Calculated properties

According to DFT-r2SCAN, hexagonal Y5Ge3S [P6_3/mcm, no. 193] has a mean Y Bader volume of 16.7 Å^3, a mean Ge Bader volume of 34.9 Å^3 and a mean S Bader volume of 23.2 Å^3. At the r²SCAN + spin-orbit coupling level, Sn2TeS6 [P-31m] shows a spin-splitting energy ΔE (VB) of 0.00 meV, a spin-splitting parameter α of the valence band of 0.00 eV Å, a CB spin splitting of 0.00 meV and a CB spin-splitting coefficient α of 0.00 eV Å. According to r²SCAN shifted to the HSE06 gap, trigonal Rb3Ag2CaF9 [P-3m1, no. 164] has an optical absorption edge at 10 μm⁻¹ (direct transitions only) of 1.00 eV and a photovoltaic efficiency limit of a 0.5 μm film from direct optical transitions of 23.6 %. According to DFT-r2SCAN, triclinic CsNa2Li4B7O14 [P-1, no. 2] has a C24 of -13.8 GPa, a C25 of -4.3 GPa, a C26 of -1.5 GPa, a C34 of 1.3 GPa, a C35 of 5.3 GPa and a C36 of -5.2 GPa. According to DFT-r2SCAN, MgPd3Al2 [P4/mmm] has a Pd 4d contribution to N(EF) in states per eV per Pd atom of 0.20 and an Al 3p contribution to N(EF) in states per eV per Al atom of 0.32. At the r²SCAN shifted to the HSE06 gap level, hexagonal SnP3O9 [P-6c2, no. 188] shows a computed E_onset − Eg of 0.04 eV, an optical absorption edge at 10 μm⁻¹ (direct transitions only) of 1.40 eV, a direct-transition absorption coefficient α(589 nm) of 0.00 per μm and a photovoltaic efficiency limit of a 0.5 μm film from direct optical transitions of 16.7 %. According to r²SCAN+rVV10, tetragonal Ba4SnAs4 [P4_2/nmc, no. 137] has a principal component of the electric field gradient at the arsenic site of 21.9 ×10²¹ V/m², an As-site field-gradient asymmetry parameter of 0.27, an absolute value of eQV_zz/h at the arsenic nucleus of 165 MHz and a position of the highest-frequency peak in the arsenic NQR spectrum of 83.5 MHz. At the r²SCAN+rVV10 level, MnGaSn2S5 [Cmc21] shows an electronic DOS at the Fermi energy of 0.058 per eV per atom. At the DFT-r2SCAN level, monoclinic RuRhPt2 [Cm, no. 8] shows an unscreened plasma frequency of 6.34 eV, an rms band velocity at the Fermi level of 4.61 ×10⁵ m/s, a figure of merit ρ0λ of 6.03 ×10⁻¹⁶ Ω m², a minimum plasma frequency of 4.03 eV, an ωp,max of 7.36 eV and a ρ × λ (best axis) of 4.41 ×10⁻¹⁶ Ω m². According to r²SCAN shifted to the HSE06 gap, cubic AlTi4Se4S4 [F-43m, no. 216] has a direct-transition absorption coefficient α(589 nm) of 0.24 per μm and a photovoltaic efficiency limit of a 0.5 μm film from direct optical transitions of 24.2 %. At the DFT-r2SCAN level, RuIr2 [P-3m1] (remark: metallic, and in good metals electrons carry most of the heat) shows a Wiedemann–Franz estimate of κe at room temperature of 100 W/m·K, a B/G of 1.51, a vl of 5.98 km/s, a sound velocity vT (shear mode) of 3.55 km/s, an average sound velocity of 3.93 km/s, a Debye temperature (ΘD) of 486 K and a κph,min of 1.3 W/m·K. According to r²SCAN+rVV10 shifted to the HSE06 gap, monoclinic In2CrGeSe6 [C2/c, no. 15] has a n(589 nm) at 26° from the a axis of 3.26, a 589 nm refractive index for polarization 42° off the c-axis of 3.59 and a principal refractive index at 589 nm (41° from b) of 3.77. According to r²SCAN + spin-orbit coupling, C9H11N3O2S [P-1] has a spin-splitting energy ΔE (VB) of 0.00 meV, a spin-splitting parameter α of the valence band of 0.00 eV Å, a CB spin splitting of 0.00 meV and a CB spin-splitting coefficient α of 0.00 eV Å. According to r²SCAN+U, Mn4SnH2Si4B2O18 [P-1] has a principal component of the electric field gradient at the tin site of -3.93 ×10²¹ V/m², a Sn-site field-gradient asymmetry parameter of 0.90, a principal component of the electric field gradient at the hydrogen site of 3.57 ×10²¹ V/m², a H-site field-gradient asymmetry parameter of 0.05, an absolute value of eQV_zz/h at the hydrogen nucleus of 0.246 MHz and a position of the highest-frequency peak in the hydrogen NQR spectrum of 0.188 MHz. At the DFT-r2SCAN level, tetragonal CaAu5Zn [I-4m2, no. 119] shows a reflectance at 450 nm of 56 %, a reflectance at 550 nm of 71 %, a reflectance at 633 nm of 72 % and a reflectance at 650 nm of 71 %. At the r²SCAN+rVV10 level, monoclinic Rb2NbI6 [C2/m, no. 12] shows a distance between the nearest niobium and iodine atoms of 2.77 angstrom and a distance between the nearest rubidium and iodine atoms of 3.70 angstrom. At the DFT-r2SCAN level, orthorhombic NbMnCo [Imma, no. 74] shows a volume dependence of the magnetic moment, ∂ln m/∂ln V of 1.88 and a bulk modulus of 177 GPa. According to DFT-HSE06, triclinic Rb6CuSi2O8 [P-1, no. 2] has a computed electronic band gap of 3.8 eV. At the r²SCAN+rVV10 level, monoclinic Ba5RhP [P2_1/m, no. 11] shows a Ba 5p orbital occupancy per atom of 6.0, a band center ε_5p − EF of occupied Ba states of -14.24 eV, a Rh 4d orbital occupancy per atom of 9.0, a band center ε_4d − EF of occupied Rh states of -1.76 eV, a P 3p orbital occupancy per atom of 5.0 and a band center ε_3p − EF of occupied P states of -2.01 eV. According to r²SCAN+rVV10, rhombohedral Rb3Tb3NpS8 [R-3m, no. 166] has a distance between the nearest neptunium and sulfur atoms of 2.71 angstrom, a distance between the nearest terbium and sulfur atoms of 2.76 angstrom and a distance between the nearest rubidium and sulfur atoms of 3.32 angstrom. At the r²SCAN+rVV10 level, rhombohedral Ca3HgI8 [R-3m, no. 166] shows an atomic volume of 39 Å3/atom. At the DFT-r2SCAN level, tetragonal LaPtCuGa2 [P4/nmm, no. 129] shows a formation energy from the elements of -0.8 eV atom⁻¹. At the DFT-r2SCAN level, monoclinic Y6AuSe5 [C2/m, no. 12] shows an electronic DOS at the Fermi energy of 0.31 per eV per atom. At the DFT-r2SCAN level, tetragonal TaNi7As2 [I4/mmm, no. 139] shows a Ta 5d orbital occupancy per atom of 4.1, a band center ε_5d − EF of occupied Ta states of -3.93 eV, a Ni 3d orbital occupancy per atom of 8.8, a band center ε_3d − EF of occupied Ni states of -2.60 eV, an As 4s orbital occupancy per atom of 1.6 and a band center ε_4s − EF of occupied As states of -12.84 eV. At the DFT-r2SCAN level, monoclinic Ag4ZnIn2 [C2/m, no. 12] shows a reflectance at 450 nm of 75 %, a reflectance at 550 nm of 75 %, a reflectance at 633 nm of 77 % and a reflectance at 650 nm of 78 %. According to r²SCAN+rVV10, monoclinic C3H10CdNO7P [Cc, no. 9] has a shear modulus of elasticity of 15.4 GPa, a modulus of elasticity of 40.5 GPa, a Poisson ratio of 0.32, a crystal density of 2.64 g cm⁻³, a bulk modulus of 35.7 GPa and a universal anisotropy index (5G_V/GR + KV/KR − 6) of 1.5. According to r²SCAN+U, triclinic Ba9Ca3La4Fe8O30 [P1, no. 1] has a C24 of 0.1 GPa, a C25 of 0.2 GPa, a C26 of 0.6 GPa, a C34 of 0.2 GPa, a C35 of -1.1 GPa and a C36 of -2.0 GPa. At the DFT-r2SCAN level, monoclinic Y6SbP2S3 [C2/m, no. 12] shows a C44 of 84.1 GPa, a C55 of 47.3 GPa, a C66 of 45.0 GPa, a C15 of 17.4 GPa, a C25 of -9.0 GPa and a C35 of -6.5 GPa. At the r²SCAN+rVV10 level, trigonal Sr3Sb2 [P-3m1, no. 164] shows an atomic volume of 38 Å3/atom. At the DFT-r2SCAN level, monoclinic W2P3 [C2/m, no. 12] shows an atomic volume of 16 Å3/atom. At the r²SCAN+rVV10 level, KPbCu2Br6 [P1] shows a computed electronic band gap of 0.0 eV. At the DFT-r2SCAN level, CoSn [Pnma] (remark: With all its spins parallel, the crystal lies 54 meV per spin above this order in r2SCAN, which is far less than in the model. So its spins don't follow the model, and none of these values can be relied on) shows an avg. spin mag. moment per Co (own + induced) of 1.06 μ_B.